{"formula": "orthorhombic FeCoSi", "sg": "Pnma, No. 62", "case": "Ga on the Si site, 25% Ga substitution", "xc": "r2SCAN", "D(E) averaged from about 0.4 eV below to about 0.4 eV above EF [states/eV per atom]": 0.651, "spin polarization near EF [%]": -45.93, "total magnetic moment per cell [Bohr magnetons]": 12.8, "highest spin moment of any atom [Bohr magnetons]": 2.658}
{"formula": "monoclinic Sr2ZnIn2", "sg": "C2/m, No. 12", "xc": "r2SCAN", "unit-cell parameter a [angstrom]": 11.89, "b lattice parameter [angstrom]": 4.809, "lattice constant c [angstrom]": 12.02}